Simulation summary

At the PBEsol+DMFT level, the (110) surface plane of In2IrRh in Fm-3m (11.3 Å film) shows a largest lasting magnetic moment of any d shell in the paramagnetic regime of 0.078 μ_B, a max. instantaneous d moment of 1.163 μ_B and a mass enhancement m*/m of 1.067. According to PBEsol+DMFT, a Mn substitutional on Ti (Mn_Ti) in PdSiTi in Pnma (12.5% Mn) has a largest lasting magnetic moment of any d shell in the paramagnetic regime of 3.362 μ_B and a max. instantaneous d moment of 3.554 μ_B. At the PBEsol+DMFT level, a Pb substitutional on Ag (Pb_Ag) in AgMnS4Ti in Imma (1 in 4) shows a largest lasting magnetic moment of any d shell in the paramagnetic regime of 3.973 μ_B and a max. instantaneous d moment of 4.090 μ_B. According to PBEsol+DMFT, CuNi5Te8 in I-4m2 has a largest lasting magnetic moment of any d shell in the paramagnetic regime of 0.113 μ_B and a max. instantaneous d moment of 1.017 μ_B. At the PBEsol+DMFT level, a Zn substitutional on Fe (Zn_Fe) in Ba3Fe2InO9 in P-3m1 (1 in 4) shows a largest lasting magnetic moment of any d shell in the paramagnetic regime of 3.064 μ_B and a max. instantaneous d moment of 3.308 μ_B. According to PBEsol+DMFT, IrMgNiSc in F-43m has a largest lasting magnetic moment of any d shell in the paramagnetic regime of 0.088 μ_B, a max. instantaneous d moment of 0.961 μ_B and a mass enhancement m*/m of 1.199. At the PBEsol+DMFT level, Co3Cu3Pt2 in Pmmm shows a largest lasting magnetic moment of any d shell in the paramagnetic regime of 1.611 μ_B and a max. instantaneous d moment of 1.863 μ_B. According to PBEsol+DMFT, Mn3Rb2S4 in Ibam (remark: not the ground state) has a largest lasting magnetic moment of any d shell in the paramagnetic regime of 4.755 μ_B and a max. instantaneous d moment of 4.781 μ_B. According to PBEsol+DMFT, the (010) surface plane of NbPtSi in Pnma (5.7 Å film) has a largest lasting magnetic moment of any d shell in the paramagnetic regime of 0.250 μ_B, a max. instantaneous d moment of 1.781 μ_B and a mass enhancement m*/m of 1.126. According to PBEsol+DMFT, Ti3AlN2 in P63/mmc has a largest lasting magnetic moment of any d shell in the paramagnetic regime of 0.122 μ_B and a max. instantaneous d moment of 1.536 μ_B. According to PBEsol+DMFT, the (001) surface plane of CoCr in Pmma (4.3 Å film) has a largest lasting magnetic moment of any d shell in the paramagnetic regime of 1.740 μ_B, a max. instantaneous d moment of 2.685 μ_B and a mass enhancement m*/m of 2.835. At the PBEsol+DMFT level, a Bi substitutional on Si (Bi_Si) in Fe2Mn3Si3 in P63/mcm (16.7% Bi) shows a largest lasting magnetic moment of any d shell in the paramagnetic regime of 3.382 μ_B and a max. instantaneous d moment of 3.567 μ_B. At the PBEsol+DMFT level, the (11-20) surface plane of CN3Ta2V2 in P3m1 (4.7 Å film) shows a largest lasting magnetic moment of any d shell in the paramagnetic regime of 0.559 μ_B, a max. instantaneous d moment of 1.779 μ_B and a mass enhancement m*/m of 1.290. According to PBEsol+DMFT, the (100) surface plane of Au2RhSc in I-4m2 (6.1 Å film) has a largest lasting magnetic moment of any d shell in the paramagnetic regime of 0.090 μ_B, a max. instantaneous d moment of 1.142 μ_B and a mass enhancement m*/m of 1.078. At the PBEsol+DMFT level, the (11-20) surface plane of CoCu2Pt2 in R3m (4.0 Å film) shows a largest lasting magnetic moment of any d shell in the paramagnetic regime of 1.724 μ_B, a max. instantaneous d moment of 1.924 μ_B and a mass enhancement m*/m of 3.473. According to PBEsol+DMFT, an Al substitutional on Ga (Al_Ga) (next to 4 Ni and 8 Rh) in AuGa2NiRh4 in P4/mmm (1 in 8) has a largest lasting magnetic moment of any d shell in the paramagnetic regime of 0.366 μ_B and a max. instantaneous d moment of 1.210 μ_B. According to PBEsol+DMFT, a Sn substitutional on Bi (Sn_Bi) (site 2 of 2) in Bi2FeMgO6 in R3 (1 in 8) has a largest lasting magnetic moment of any d shell in the paramagnetic regime of 4.698 μ_B and a max. instantaneous d moment of 4.725 μ_B. At the PBEsol+DMFT level, Sb substituting for W in WCrO4 in Cmmm (1 in 4) (remark: not the ground state) shows a largest lasting magnetic moment of any d shell in the paramagnetic regime of 2.940 μ_B and a max. instantaneous d moment of 3.099 μ_B. According to PBEsol+DMFT, O8PdPtTc2 in P-1 has a largest lasting magnetic moment of any d shell in the paramagnetic regime of 1.879 μ_B and a max. instantaneous d moment of 2.375 μ_B. At the PBEsol+DMFT level, Fe2MnNi2 in P4/mmm shows a largest lasting magnetic moment of any d shell in the paramagnetic regime of 3.364 μ_B and a max. instantaneous d moment of 3.554 μ_B. At the PBEsol+DMFT level, the (100) surface plane of CoLaOP in P4/nmm (7.8 Å film) shows a largest lasting magnetic moment of any d shell in the paramagnetic regime of 0.191 μ_B, a max. instantaneous d moment of 1.393 μ_B and a mass enhancement m*/m of 1.280. According to PBEsol+DMFT, the (010) surface of SrCuCo2F8 in Cmmm (10.8 Å film) has a largest lasting magnetic moment of any d shell in the paramagnetic regime of 2.935 μ_B and a max. instantaneous d moment of 2.946 μ_B. At the PBEsol+DMFT level, a P substitutional on N (P_N) (next to 1 C) in C4MnN6 in P42/mnm (1 in 24) (remark: not the ground state) shows a largest lasting magnetic moment of any d shell in the paramagnetic regime of 4.801 μ_B and a max. instantaneous d moment of 4.821 μ_B. At the PBEsol+DMFT level, a Ni substitutional on Pt (Ni_Pt) in PdPt2 in I4/mmm (1 in 18) shows a largest lasting magnetic moment of any d shell in the paramagnetic regime of 0.592 μ_B and a max. instantaneous d moment of 1.061 μ_B. According to PBEsol+DMFT, the (10-11) surface of V3Cr2Al2 in R-3m (14.3 Å film) has a largest lasting magnetic moment of any d shell in the paramagnetic regime of 4.066 μ_B and a max. instantaneous d moment of 4.206 μ_B. At the PBEsol+DMFT level, a neutral Ir vacancy (V_Ir) in AlCoIrMn in F-43m (32-atom cell) shows a largest lasting magnetic moment of any d shell in the paramagnetic regime of 3.506 μ_B and a max. instantaneous d moment of 3.678 μ_B. At the PBEsol+DMFT level, Al7Nb6 in R-3m shows a largest lasting magnetic moment of any d shell in the paramagnetic regime of 0.155 μ_B, a max. instantaneous d moment of 1.754 μ_B and a mass enhancement m*/m of 1.107. At the PBEsol+DMFT level, a neutral Hf vacancy (site 1 of 3) in Hf5TiC2N4 in P-3m1 (36-atom cell) shows a largest lasting magnetic moment of any d shell in the paramagnetic regime of 0.056 μ_B and a max. instantaneous d moment of 1.433 μ_B. At the PBEsol+DMFT level, La2MgNi3Sb4 in P-4m2 shows a largest lasting magnetic moment of any d shell in the paramagnetic regime of 0.072 μ_B and a max. instantaneous d moment of 0.946 μ_B. At the PBEsol+DMFT level, a neutral Pd-on-La antisite in LaPdMnGe2 in I-4m2 (25-atom cell) shows a largest lasting magnetic moment of any d shell in the paramagnetic regime of 3.523 μ_B and a max. instantaneous d moment of 3.678 μ_B. According to PBEsol+DMFT, a Sb substitutional on Se (Sb_Se) (site 1 of 2) in MnSe in R-3m (1 in 12) (remark: not the ground state) has a largest lasting magnetic moment of any d shell in the paramagnetic regime of 4.202 μ_B and a max. instantaneous d moment of 4.272 μ_B. According to PBEsol+DMFT, Co2FeNiSe6 in R3 has a largest lasting magnetic moment of any d shell in the paramagnetic regime of 0.433 μ_B and a max. instantaneous d moment of 1.736 μ_B.